- amorphous SrTiO3 network, reaction Ti-O + HF → Ti-F + H-O of one molecule with one Ti-O bond, one representative 1.8 Å bond forming angles of 109°, 114° and 124° at O, with 4 O ligands on the attacked Ti and 1 Ti and 3 Sr on the leaving O: r2SCAN on r2SCAN+rVV10 geometries (remark: the same calculation in r2SCAN+rVV10 missed its lab check on reaction energies; a learned potential made the glass; other bonds change too; the search is unsure in glasses with a metal; the molecule falls apart with no barrier; the attacked bond doesn't fully break) reaction energy (from the free gas and the empty glass, negative if favourable) -0.78 eV
- (001)-(2×1) surface of Si, clean away from the reaction site, reaction CH2* → CH* + H* (decomposition of an adsorbed fragment; the group's H moves to a surface Si atom that is two bonds from its site) bridging the two atoms of one dimer (Si and Si), 2.36 nm² simulation cell: rev-vdW-DF2//r2SCAN+rVV10 (remark: r2SCAN+rVV10 missed its lab check on barriers) reverse barrier 1.42 eV
- MgO (magnesium monoxide), Cu substituting for Mg (Cu_Mg), in the q = -1 charge state: r²SCAN (remark: such values missed their lab check) initial-state O 1s binding-energy shift from the perfect crystal (mean over 6 atoms 2.2 Å from the defect's centre) -0.62 eV
- MoF6* → MoF5* + F* step on Si-terminated t-MoSi2(112) at a CH3 precoverage of 6.5 nm⁻², periodic surface cell of 1.24 square nanometres: optB88-vdW//rev-vdW-DF2 (remark: the same calculation in rev-vdW-DF2 missed its lab check on clean surfaces' barriers; the layer has a lower arrangement that the search missed; the saddle has no imaginary mode on a rigid slab; the surface itself rearranges; the layer rearranges into a higher form than its reference, and a lower one may exist; may include a further rebuilding of the surface; the saddle is mainly another motion than the bond's breaking; the clean surface's value is doubtful) energy of the transition state less that on the clean surface, both relative to the gas 1.65 eV
- amorphous Mo36Si54O10, melt-quenched: PBEsol (remark: its elements have begun to separate, so it may depend on the cell's size; a learned potential made the glass) density 5.96 g/cm³
- wurtzite ZnO(10-10) fluorinated to 11.9 F/nm², Cl atom (in Cl3Zr; bonded to Zr, and to 2 Zn of the surface) of reacted ZrCl4 (split into Cl3F2Zr (with F2 from the slab, on O and Zn) and Cl (on Zn)), coverage = 0.75/nm2: PBEsol ΔSCF on r2SCAN+rVV10 geometries (remark: not checked against measurements; the surface is metastable, as it has a lower form; other products may be lower) core-level Cl 2p3/2 binding-energy shift (relative to Cl bonded to Zr in gaseous ZrCl4) -0.27 eV
- Hf on Ga's site near the interface of amorphous Al2O3 on amorphous InGaZnO4, 0.4 Å into the amorphous InGaZnO4 from interface 2, at a site bonded to 5 O: r²SCAN (remark: one site in one model; shallow levels aren't counted) stable charge across the gap of amorphous InGaZnO4 1 e
- baddeleyite (zirconium(IV) oxide), pair made of Sc substituting for Zr and a H interstitial (Sc_Zr–H_i), charge -1, spin 1/2, about C1 symmetry, nucleus: O with 4 Zr at 2.14 to 2.29 Å, 2.21 Å from the atom with the most spin: r2SCAN on HSE06 geometries (remark: this charge is never the stable one) quadrupole coupling eQVzz/h of ¹⁷O -0.48 MHz, net spin on the atom (in its Voronoi cell) 0.060 electrons